Simulation summary

r2SCAN+rVV10 gives TaHfSe4 [P-6m2] a density of states within about 0.4 eV of the Fermi level of 0.397 states/eV per atom. PBE+D3(BJ) predicts that a neutral niobium-site vacancy (VNb) in tetragonal NbAs2 [No. 139] (27 atoms/cell) has a mean outward shift of the defect site's first shell of neighbours of -0.003 Å and a largest shift of a host atom of 0.045 Å. HSE06@PBE predicts that zinc-blende SiGe [No. 216] has a computed band gap of 1.08 eV. In the lab, Si0.5Ge0.5 (alloy, amorphous) shows an optical gap of 1.45 eV (film, hydrogenated a-Si,Ge:H, about 50 at.% Ge, glow discharge, Tauc plot). DFT-PBEsol gives the (110) tetragonal NbP surface [No. 109] (4.7 Å thin film) a work function of 4.76 eV. DFT-PBE gives the (110) tetragonal RbKCl2 surface [No. 123] (19.7 Å thin film) a mean distance to the nearest neighbour of 3.235 Å, a distance between the film's outermost nuclei of 16.54 Å and a shortest distance between two atoms of 3.159 Å. WC predicts that the (010) monoclinic In3GaN4 surface [No. 8] (8.6 Å thin film) has an ionization energy of 5.44 eV. DFT-r2SCAN gives TiTaCN [R3m] a formation energy of -1.27 eV per atom. DFT-PBEsol predicts that the (100) tetragonal In4GaPAs4 surface [No. 119] (8.4 Å thin film) has an electron affinity of 4.06 eV. DFT-PBE gives the (001) orthorhombic LaScO3 surface (11.4 Å thin film) an electron affinity of 1.85 eV. DFT-PBEsol predicts that monoclinic Pt3IrSi4 [No. 8] has a computed band gap of 0.00 eV. DFT-r2SCAN predicts that the (100) tetragonal CoCuAl surface [No. 107] (4.3 Å thin film) (remark: doubtful: it includes the strain energy of another functional's geometry) has a surface energy of 2.42 J/m². DFT-PBEsol gives AlBP2 [P3m1] a computed smallest direct gap of 1.205 eV.